Calculated properties

DFT-r2SCAN run on NiPd3Zn (space group C2/c) finished: DOS at the Fermi level = 0.74 per eV per atom
DFT-r2SCAN run on Ti2NbTe (space group P4/mmm) finished: zz component of the Ti electric-field-gradient tensor in its principal axis system = -4.37 ×10²¹ V/m², ηQ(Ti) = 0.00, magnitude of the Ti quadrupole coupling constant = 26.1 MHz, highest-frequency Ti NQR line = 5.59 MHz, zz component of the Nb electric-field-gradient tensor in its principal axis system = 15.6 ×10²¹ V/m², ηQ(Nb) = 0.00
DFT-r2SCAN run on La3NiGa3 (space group C2/m) finished: orbital-resolved DOS at EF for La 5d (eV⁻¹ per La atom) = 0.81, orbital-resolved DOS at EF for La 4f (eV⁻¹ per La atom) = 0.087, orbital-resolved DOS at EF for Ni 3d (eV⁻¹ per Ni atom) = 0.52, orbital-resolved DOS at EF for Ga 4s (eV⁻¹ per Ga atom) = 0.029, orbital-resolved DOS at EF for Ga 4p (eV⁻¹ per Ga atom) = 0.58
DFT-r2SCAN run on Pd5Sn (space group C2/m) finished: small-sphere absorption in water over the 400–700 nm range = 19 μm²/μm³, small-sphere absorption in water over the 700–1350 nm range = 4.2 μm²/μm³
r²SCAN+rVV10 shifted to the HSE06 gap run on LaInS2 (space group P63/mmc) finished: calculated E_onset − Eg = 0.70 eV, direct absorption onset at α = 10 μm⁻¹ = 2.95 eV, 589 nm absorption coefficient due to k-conserving transitions = 0.00 per μm, ideal solar cell efficiency η (thickness L = 0.5 μm, direct absorption) = 6.8 %
r²SCAN+rVV10 run on SrIn2As (space group Amm2) finished: ⟨q_Bader⟩(Sr) = 1.39 e, ⟨q_Bader⟩(In) = 0.00 e, ⟨q_Bader⟩(As) = -1.38 e
r²SCAN shifted to the HSE06 gap run on NaPdInF6 (space group P-31c) finished: real part of the refractive index at 589 nm with the electric field perpendicular to c = 1.54, refractive index along the c axis at 589 nm = 1.49
DFT-r2SCAN run on Sc2RuCuGa4 (space group Amm2) finished: small-sphere absorption in water over the 400–700 nm range = 14 μm²/μm³, small-sphere absorption in water over the 700–1350 nm range = 5.5 μm²/μm³